DFT-r2SCAN run on Mo2N (space group Pmmn) finished: density of states within about 0.2 eV of the Fermi level = 0.343 states/eV per atom
optB88-vdW run on (1 1 0)-oriented Heusler TiPd2In surface, film thickness 6.7 Å finished: density of states within about 0.2 eV of the Fermi level = 0.909 states/eV per atom
DFT-HSE06 run on (1 0 0)-oriented FePtCu2 surface (space group I-4m2), film thickness 3.7 Å finished: density of states within about 0.2 eV of the Fermi level = 0.220 states/eV per atom, largest spin moment on one atom = 3.582 μB
r2SCAN+rVV10 run on (10-10)-oriented CoPdSb2 surface (space group P-3m1), film thickness 6.8 Å finished: density of states within about 0.2 eV of the Fermi level = 0.773 states/eV per atom
DFT-PBEsol run on (10-11)-oriented YMn6Ge6 surface (space group P6/mmm), film thickness 3.9 Å finished: density of states within about 0.2 eV of the Fermi level = 0.837 states/eV per atom, spin polarisation near the Fermi level = 23.18 %, largest spin moment on one atom = 2.729 μB
DFT-r2SCAN run on (10-10)-oriented UHg2 surface (space group P6/mmm), film thickness 13.2 Å finished: density of states within about 0.2 eV of the Fermi level = 0.789 states/eV per atom, spin polarisation near the Fermi level = 42.54 %, largest spin moment on one atom = 3.270 μB
DFT-r2SCAN run on (0001)-oriented MnPt3 surface (space group P6_3/mmc), film thickness 11.2 Å finished: density of states within about 0.2 eV of the Fermi level = 0.861 states/eV per atom, largest spin moment on one atom = 4.211 μB
MVS run on Sc4GeTe4 (space group C2/m) finished: density of states within about 0.2 eV of the Fermi level = 0.053 states/eV per atom
DFT-PBEsol run on (1 0 0)-oriented WFe2Ni surface (space group I-4m2), film thickness 5.4 Å finished: density of states within about 0.2 eV of the Fermi level = 1.095 states/eV per atom, spin polarisation near the Fermi level = -15.14 %, largest spin moment on one atom = 2.668 μB
r2SCAN+D4 run on CuIn3 (space group P21/m), (110) surface, 7.1 Å film (remark: doubtful) finished: density of states within about 0.2 eV of the Fermi level = 0.370 states/eV per atom
vdW-DF-C09 run on (1 0 1)-oriented Ag4Cu surface (space group I4/m), film thickness 10.0 Å (remark: doubtful) finished: density of states within about 0.2 eV of the Fermi level = 0.319 states/eV per atom
TM run on (1 1 0)-oriented HfPd2Au surface (space group P4/mmm), film thickness 7.3 Å finished: density of states within about 0.2 eV of the Fermi level = 0.453 states/eV per atom
AM05 run on (1 0 0)-oriented beta-ZrSi surface, film thickness 11.2 Å finished: density of states within about 0.2 eV of the Fermi level = 0.645 states/eV per atom
DFT-PBEsol run on (1 1 0)-oriented Au8Ge surface (space group I4/mmm), film thickness 18.5 Å finished: density of states within about 0.2 eV of the Fermi level = 0.376 states/eV per atom
DFT-PBEsol run on PdAuAl4 (space group P4/mmm) finished: density of states within about 0.2 eV of the Fermi level = 0.348 states/eV per atom, shear modulus (Hill average) = 36.65 GPa, Young's modulus (Hill average) = 99.54 GPa, elastic constant C11 = 164.4 GPa, elastic constant C12 = 84.86 GPa, elastic constant C13 = 100.5 GPa
DFT-HSE06 run on (1 1 0)-oriented ThSe surface (space group Pm-3m), film thickness 20.4 Å finished: density of states within about 0.2 eV of the Fermi level = 0.622 states/eV per atom